Q: What does WC give for Ba2Cu6In (space group P-3m1) (on the lattice of Ba2Ag6In)?
A: The density of states within about 0.2 eV of the Fermi energy is 0.549 states/eV per atom.

Task: estimate the RPA@r2SCAN result for MoNb9 (space group P4/mmm, No. 123).
Answer: E_f -0.03 eV atom⁻¹